Relaxed structures from a DFT study of the reaction O-H* + ZrBr4 → O-ZrBr3* + HBr (first ligand exchange) on hydroxylated monoclinic ZrO2(-111), with 4.5 bridging OH per nm²

They can include metastable forms and reference structures, such as a clean host or a free molecule. Learned potentials proposed many of the starting structures, and made any amorphous part.

A slab (Br3H11O78Zr37), relaxed in r2SCAN+rVV10 with the first 45 atoms held:
129
Lattice="11.9703 0 0 -4.9808 11.1149 0 0 0 27.5" pbc="T T F"
H 0.136 2.003 6.001
H 6.455 5.707 6.001
H 0.808 9.414 6
H 7.439 2.71 6.131
H 1.79 6.416 6.131
H -3.862 10.115 6.135
O -0.314 2.757 6.399
O 6.005 6.461 6.4
O 0.357 10.167 6.4
O 7.946 3.331 6.665
O 2.297 7.037 6.664
O -3.355 10.739 6.665
O 10.665 0.424 7.316
O 5.014 4.129 7.315
O -0.636 7.834 7.316
O 4.15 0.677 7.63
O 8.146 0.699 7.563
Zr 9.684 2.355 7.648
O -1.501 4.382 7.631
O 2.496 4.404 7.561
Zr 4.033 6.059 7.648
O -3.154 8.109 7.562
O 4.819 8.087 7.63
Zr -1.617 9.764 7.648
Zr 3.741 2.632 8.046
Zr -1.91 6.337 8.046
Zr 4.411 10.042 8.046
Zr 6.226 0.108 8.101
Zr 0.575 3.813 8.1
Zr 6.894 7.518 8.101
O 1.75 2.014 8.175
O 8.07 5.719 8.178
O 2.42 9.424 8.178
Zr 0.501 0.4 8.405
Zr 6.821 4.106 8.405
Zr 1.17 7.811 8.405
O 5.89 2.14 8.743
O 0.24 5.845 8.743
O 6.559 9.55 8.743
O -0.659 2.231 9.026
O 5.661 5.936 9.027
O 0.01 9.641 9.027
O 8.57 3.07 9.241
O 2.919 6.775 9.241
O -2.731 10.48 9.24
O 3.792 3.022 9.999
O -1.843 6.709 9.998
O 4.48 10.473 9.963
O 6.669 0.196 10.301
O 1.045 3.907 10.329
O 7.353 7.588 10.304
O 0.242 0.315 10.536
O 6.572 4.038 10.539
O 0.91 7.722 10.546
Zr 6.217 9.435 10.84
Zr 5.543 2.052 10.856
Zr -0.083 5.73 10.863
O 4.247 0.464 11.028
O -1.406 4.174 11.004
O 4.903 7.872 10.965
Zr -0.249 2.323 11.158
Zr 6.033 6.045 11.168
Zr 2.968 7.261 11.248
Zr 0.381 9.753 11.154
Zr 8.624 3.57 11.259
Zr -2.69 10.976 11.261
O 4.087 5.444 11.428
O -1.552 9.13 11.426
Zr 8.416 0.176 11.535
O 9.77 1.742 11.485
Zr 2.781 3.847 11.646
Zr -2.871 7.556 11.578
O 1.816 1.871 11.89
O 8.104 5.581 11.909
O 2.433 9.312 11.864
O 7.307 2.012 12.061
O 1.656 5.712 12.145
O -4.003 9.365 12.056
O 5.09 10.209 12.395
O 4.579 2.915 12.48
O -1.081 6.616 12.491
O -0.102 3.023 13.114
O 6.131 6.617 13.173
O 0.464 10.236 13.217
O 3.307 7.42 13.383
O -2.302 11.001 13.367
O 8.997 3.702 13.455
O 8.133 0.116 13.67
O 0.135 0.24 13.679
O -3.177 7.498 13.699
O 2.448 3.754 13.754
Zr 2.244 9.222 14
Zr 1.525 1.705 14.1
Zr 7.826 5.525 14.06
Zr -3.65 9.533 14.234
Zr 7.853 2.109 14.299
O 6.62 3.87 14.3
Zr 2.139 5.837 14.331
Zr 5.257 10.776 14.3
Zr -1.084 7.04 14.434
O 0.929 7.693 14.423
Zr 4.584 3.326 14.463
Zr -1.165 3.657 14.627
O 4.196 5.298 14.648
O 6.446 9.001 14.748
Zr -0.712 10.914 14.726
O 9.916 1.684 14.791
O 0.196 5.294 14.815
Zr 4.978 7.331 14.759
O 5.84 1.399 14.917
O 3.384 1.7 14.974
O -1.613 9.036 15.015
O -2.316 5.473 15.121
O 3.999 9.236 15.077
O 0.394 2.629 15.707
O 6.659 6.339 15.734
O -3.557 11.08 15.719
O 1.272 10.21 15.816
O 3.129 6.866 16.025
O 7.883 2.13 16.329
H 0.231 1.967 16.389
H 6.445 5.658 16.39
H 2.742 7.588 16.531
H 1.131 9.572 16.529
H -2.988 11.081 16.505
Zr 6.396 1.146 16.927
Br 5.096 3.46 17.388
Br -1.023 11.062 17.635
Br 2.607 10.887 18.749

A slab (Br3H11O78Zr37), relaxed in r2SCAN+rVV10 with the first 45 atoms held:
129
Lattice="11.9703 0 0 -4.9808 11.1149 0 0 0 27.5" pbc="T T F"
H 0.136 2.003 6.001
H 6.455 5.707 6.001
H 0.808 9.414 6
H 7.439 2.711 6.131
H 1.79 6.416 6.131
H -3.862 10.115 6.135
O -0.314 2.757 6.399
O 6.005 6.461 6.4
O 0.357 10.167 6.4
O 7.946 3.331 6.665
O 2.297 7.037 6.664
O -3.355 10.739 6.665
O 10.665 0.424 7.316
O 5.014 4.129 7.315
O -0.636 7.834 7.316
O 4.149 0.677 7.63
O 8.146 0.699 7.563
Zr 9.684 2.355 7.648
O -1.501 4.382 7.631
O 2.496 4.404 7.561
Zr 4.033 6.059 7.648
O -3.155 8.109 7.562
O 4.819 8.087 7.63
Zr -1.617 9.764 7.647
Zr 3.741 2.632 8.046
Zr -1.91 6.337 8.046
Zr 4.411 10.042 8.046
Zr 6.226 0.108 8.101
Zr 0.575 3.813 8.1
Zr 6.894 7.518 8.101
O 1.751 2.014 8.175
O 8.07 5.719 8.178
O 2.42 9.424 8.178
Zr 0.501 0.4 8.405
Zr 6.821 4.106 8.405
Zr 1.17 7.811 8.405
O 5.89 2.14 8.743
O 0.24 5.845 8.743
O 6.559 9.55 8.743
O -0.659 2.231 9.026
O 5.661 5.936 9.027
O 0.01 9.641 9.027
O 8.57 3.07 9.241
O 2.919 6.775 9.241
O -2.731 10.48 9.241
O 3.794 3.028 10.003
O -1.842 6.714 9.996
O 4.481 10.473 9.964
O 6.672 0.202 10.301
O 1.047 3.905 10.332
O 7.352 7.59 10.303
O 0.243 0.317 10.536
O 6.573 4.039 10.54
O 0.911 7.72 10.548
Zr 6.218 9.433 10.839
Zr 5.532 2.058 10.864
Zr -0.078 5.729 10.864
O 4.242 0.468 11.008
O -1.406 4.174 10.992
O 4.901 7.875 10.965
Zr 0.39 9.749 11.137
Zr -0.248 2.323 11.155
Zr 6.029 6.048 11.17
Zr 8.63 3.578 11.25
Zr 2.965 7.273 11.267
Zr -2.688 10.977 11.258
O 4.087 5.448 11.439
O -1.548 9.129 11.43
Zr 8.415 0.163 11.534
O 9.768 1.743 11.492
Zr -2.871 7.559 11.575
Zr 2.79 3.848 11.659
O 1.818 1.872 11.896
O 8.098 5.587 11.909
O 2.427 9.319 11.882
O 7.31 2.018 12.075
O 1.657 5.705 12.147
O -4.008 9.368 12.057
O 5.098 10.215 12.397
O 4.587 2.919 12.498
O -1.102 6.593 12.489
O -0.102 3.027 13.11
O 6.123 6.628 13.177
O 0.463 10.286 13.167
O 9.005 3.706 13.442
O 3.309 7.422 13.393
O -2.32 10.994 13.356
O 8.148 0.137 13.665
O 0.126 0.261 13.711
O -3.179 7.508 13.7
O 2.457 3.748 13.775
Zr 1.549 1.704 14.103
Zr 7.821 5.545 14.06
Zr 2.196 9.256 14.073
Zr 7.836 2.124 14.237
Zr -3.658 9.541 14.235
O 6.632 3.89 14.304
Zr 2.135 5.845 14.333
O 0.897 7.685 14.326
Zr 5.25 10.779 14.3
Zr -1.09 7.043 14.429
Zr 4.595 3.326 14.512
Zr -1.154 3.672 14.615
O 4.191 5.308 14.694
O 6.435 9.015 14.746
Zr -0.685 10.877 14.685
O 0.191 5.301 14.828
Zr 4.957 7.341 14.76
O 5.89 1.474 14.919
O 9.871 1.715 14.872
O 3.413 1.661 14.971
O -1.621 9.045 15.009
O -2.323 5.47 15.124
O 3.996 9.261 15.081
O 0.398 2.627 15.701
O 6.652 6.351 15.734
O 1.211 10.226 15.724
O -3.54 11.078 15.737
O 3.058 6.914 16.011
H 0.248 1.952 16.372
O 7.875 2.068 16.395
H 6.43 5.662 16.379
H 2.641 7.63 16.505
H -2.958 11.067 16.51
H 8.731 1.886 16.795
Zr 6.314 0.749 16.866
Br 5.109 3.302 17.351
Br -0.994 11.014 17.778
Br 3.019 10.917 18.556
